compound & symmetry & theory & atomic volume [A^3/atom] \\
\hline
HfTaSi4 & F222 & GGA-PBE & 15.4 \\